Computed values

formula  symmetry  case  theory  remark  result
TaCo  Cmcm, no. 63  -  AM05  doubtful: it includes the strain energy of another functional's geometry  formation energy -0.2 eV per atom
L12 CrNi3  Pm-3m, no. 221  -  vdW-DF2  -  magnetic moment 0.6 μB per atom
BaFe2Si2  I4/mmm, no. 139  -  PET-OMat-S (machine-learned potential)  without LO-TO splitting  highest zone-center phonon 404 cm⁻¹
MgZr3N4  I4/mmm, no. 139  -  PBEsol  -  elastic constant C33 484.7 GPa; elastic constant C44 153.7 GPa; Poisson's ratio (Hill average) 0.212; longitudinal speed of sound in a polycrystal 8.598 km/s; transverse speed of sound in a polycrystal 5.198 km/s; elastic Debye temperature 758.7 K
Rh3PtAl4  P4/mmm, no. 123  -  rMS-RPBEl  -  density of states within about 0.2 eV of the Fermi level 0.304 states/eV per atom
Rh2Zn4GeSi  P-6m2  (11-20) surface, 4.1 Å film  r2SCAN  -  work function 4.7 eV
In4GaAl2As7  P1, no. 1  neutral Al antisite on the As site (site 7 of 7), 28-atom supercell  r2SCAN  doubtful: the moment doesn't fit the electron count, so bands are partly filled on this k-mesh  net spin moment of the cell 0.553 μB; largest spin moment on one atom 0.068 μB
Ta3Nb2C2N3  P3m1, no. 156  substitutional Hf on the Ta site (site 1 of 3), 1 of 12 replaced  PBEsol  -  density of states within about 0.4 eV of the Fermi level 0.455 states/eV per atom